Simulation summary

r2SCAN + T-matrix and Boltzmann transport predicts that the point defect Mo_In in bixbyite In2O3 (C2-symmetric In site, charge +3, no free-carrier scattering, 1e20 defects/cm³) (remark: this method missed its lab check on dopants that give free carriers; the defect's scattering is probably a little low) has a phonon thermal conductivity at 300 K with mean free paths limited to 20 nm by boundary scattering of 3.22 W m⁻¹ K⁻¹, a phonon thermal conductivity at 300 K with mean free paths limited to 100 nm by boundary scattering of 5.14 W m⁻¹ K⁻¹ and a phonon thermal conductivity at 300 K with mean free paths limited to 1000 nm by boundary scattering of 8.62 W m⁻¹ K⁻¹. CCSD(T)//PBE0-D3(BJ) gives the gas-phase reaction Bi(OMe)3 → BiH(OMe)2 + HCHO (remark: not checked against measurements) a ΔH_rxn at 298 K of 125.8 kJ/mol. harmonic transition-state theory on r2SCAN+rVV10//rev-vdW-DF2 gives AlFI(ads) → AlF(ads) + I(ads) on Al-terminated γ-TiAl(110) (remark: the same calculation in rev-vdW-DF2 missed its lab check on barriers; the slab's lower magnetic state isn't used) a log10 of the forward rate coefficient in s⁻¹ at 200 °C of 9.5, a log10 of the forward rate coefficient in s⁻¹ at 300 °C of 10.1, a log10 of the forward rate coefficient in s⁻¹ at 400 °C of 10.5 and a log10 of the reverse rate constant in s⁻¹ at 300 °C, per site at unit coverages of 12.1. HSE06-D3(BJ)//r2SCAN+rVV10 with a ωB97M-V cluster correction gives the reaction O-H* + AlMe2(OiPr) → O-AlMe2* + iPrOH (first ligand exchange) on SiO2(101) (α-cristobalite, 4.9 single silanols/nm²) (1.63 nm² cell) (remark: not checked against measurements) a reactant Ead (negative for exothermic adsorption) of -1.62 eV, a reaction energy from separated reactants to separated products of -0.87 eV, an energy of reaction with all products still adsorbed, relative to the isolated reactants of -2.20 eV and an E_des of the gas-phase product of 1.33 eV.